DFT results

formula	space group	theory	result
rhombohedral FrUBr6	R-3m	r2SCAN+U	U–Br nearest-neighbor distance 2.69 angstrom; Fr–Br nearest-neighbor distance 4.24 angstrom
hexagonal Mo2FeNi3	P63/mmc	r²SCAN	smallest nickel–nickel separation d_min 2.32 angstrom; Fe–Ni nearest-neighbor distance 2.35 angstrom; smallest molybdenum–molybdenum separation d_min 2.71 angstrom
monoclinic Fe8SiO12	P21/m	r2SCAN+U	Si–O nearest-neighbor distance 1.64 angstrom; Fe–O nearest-neighbor distance 1.87 angstrom
tetragonal Mn2Pd9Au	P4/mmm	r²SCAN	Mn–Pd nearest-neighbor distance 2.74 angstrom; smallest palladium–palladium separation d_min 2.75 angstrom; Pd–Au nearest-neighbor distance 2.77 angstrom
C14 GdRu2	-	r²SCAN	smallest ruthenium–ruthenium separation d_min 2.58 angstrom; Gd–Ru nearest-neighbor distance 3.10 angstrom
monoclinic CeAgF5	C2/c	r²SCAN	Ce–F nearest-neighbor distance 2.12 angstrom; Ag–F nearest-neighbor distance 2.25 angstrom
trigonal RbTa(PO4)2	P-3	r²SCAN	P–O nearest-neighbor distance 1.48 angstrom; Ta–O nearest-neighbor distance 1.96 angstrom; Rb–O nearest-neighbor distance 3.10 angstrom
tetragonal NaLa4Se5	I4/m	r2SCAN+rVV10	Na–Se nearest-neighbor distance 2.99 angstrom; La–Se nearest-neighbor distance 3.02 angstrom
EuSn2P2	R-3m	r2SCAN+rVV10	Sn–P nearest-neighbor distance 2.70 angstrom; Eu–P nearest-neighbor distance 2.98 angstrom
KYP2O7	P21/c	r²SCAN	P–O nearest-neighbor distance 1.51 angstrom; Y–O nearest-neighbor distance 2.20 angstrom; K–O nearest-neighbor distance 2.77 angstrom
Cs3HICl	P21/m	r2SCAN+rVV10	Cs–H nearest-neighbor distance 2.85 angstrom; Cs–Cl nearest-neighbor distance 3.44 angstrom; Cs–I nearest-neighbor distance 3.84 angstrom
BaCu2InS4	I-42m	r²SCAN	Cu–S nearest-neighbor distance 2.40 angstrom; In–S nearest-neighbor distance 2.48 angstrom; Ba–S nearest-neighbor distance 3.11 angstrom
CsZnUTe3	Cmcm	r2SCAN+rVV10	Zn–Te nearest-neighbor distance 2.64 angstrom; U–Te nearest-neighbor distance 3.14 angstrom; Cs–Te nearest-neighbor distance 3.81 angstrom
rhombohedral Y2Ru3Zn	R-3m	r²SCAN	Ru–Zn nearest-neighbor distance 2.65 angstrom; Y–Ru nearest-neighbor distance 3.11 angstrom
triclinic Cr12BP3	P1	r²SCAN	Cr–B nearest-neighbor distance 2.18 angstrom; Cr–P nearest-neighbor distance 2.30 angstrom
monoclinic MgMnV4O12	C2	r2SCAN+U	V–O nearest-neighbor distance 1.64 angstrom; Mg–O nearest-neighbor distance 2.06 angstrom; Mn–O nearest-neighbor distance 2.08 angstrom